| Crystal | Symmetry | Method | Result |
|---|---|---|---|
| TiAl3-type VPt3 | - | DFT-r2SCAN | percent change of axes for 1 percent of volume (a) 0.32; percent change of axes for 1 percent of volume (c) 0.36 |
| Ruddlesden-Popper barium orthostannate | - | DFT-r2SCAN | percent change of axes for 1 percent of volume (a) 0.35; percent change of axes for 1 percent of volume (c) 0.30 |
| RuNbO4 | I4_1md | DFT-r2SCAN | percent change of axes for 1 percent of volume (a) 0.28; percent change of axes for 1 percent of volume (c) 0.43 |
| Zr3GeO | Cmcm | DFT-r2SCAN | percent change of axes for 1 percent of volume (a) 0.31; percent change of axes for 1 percent of volume (b) 0.44; percent change of axes for 1 percent of volume (c) 0.24 |
| SrPtAs | P6_3/mmc | DFT-r2SCAN | percent change of axes for 1 percent of volume (a) 0.20; percent change of axes for 1 percent of volume (c) 0.61 |
| Na2MgPb | P6_3/mmc | DFT-r2SCAN | percent change of axes for 1 percent of volume (a) 0.25; percent change of axes for 1 percent of volume (c) 0.51 |
| silver zinc phosphate | P2_1/c | DFT-r2SCAN | percent change of axes for 1 percent of volume (a) 0.55; percent change of axes for 1 percent of volume (b) 0.26; percent change of axes for 1 percent of volume (c) 0.36 |
| ZnGaPS | R3m | DFT-r2SCAN | percent change of axes for 1 percent of volume (a) 0.34; percent change of axes for 1 percent of volume (c) 0.33 |
| ordered Hf0.875Zr0.125O2 | P1 | DFT-r2SCAN | percent change of axes for 1 percent of volume (a) 0.32; percent change of axes for 1 percent of volume (b) 0.32; percent change of axes for 1 percent of volume (c) 0.33 |
| trirutile Cr2WO6 | - | r2SCAN+U | percent change of axes for 1 percent of volume (a) 0.37; percent change of axes for 1 percent of volume (c) 0.26 |
| Zr6CoGa2 | P-62m | DFT-r2SCAN | percent change of axes for 1 percent of volume (a) 0.32; percent change of axes for 1 percent of volume (c) 0.36 |